First-principles data

orthorhombic Sc₄Sb₃Se (space group Cmmm) | HISS | N(E) within ~0.4 eV of E_F: 0.245 states/eV per atom
cubic intermetallic Sc₂RuNi (space group Fm3̄m) | DFT (PBEsol) | N(E) within ~0.4 eV of E_F: 0.446 states/eV per atom
tetragonal strontium scandium antimonide (SrScSb) (space group I4/mmm), Hf_Sc, 1 out of 10 | GAM | N(E) within ~0.4 eV of E_F: 1.114 states/eV per atom
tetragonal hafnium copper silicide (HfCu₂Si₂) (space group I4/mmm) | DFT (r2SCAN) | N(E) within ~0.4 eV of E_F: 0.255 states/eV per atom
tetragonal strontium palladium rhodium germanide (SrPdRhGe₂) (space group P4/nmm), Va_Rh×, supercell size: 30 atoms | vdW-DF3-opt2 | N(E) within ~0.4 eV of E_F: 0.500 states/eV per atom
Mg2Pd9In (space group P4/mmm), neutral Mg-on-Pd antisite (site 3 of 4), 24-atom cell | hybrid DFT (HSE06) | N(E) within ~0.4 eV of E_F: 0.495 states/eV per atom
Ca2RhIn8 (space group P4/mmm), neutral Ca vacancy, 33-atom cell | DFT (r2SCAN) | N(E) within ~0.4 eV of E_F: 0.392 states/eV per atom
trigonal HfZr₄Se₇Te₃ (space group P3m1) | HSE12s | N(E) within ~0.4 eV of E_F: 0.142 states/eV per atom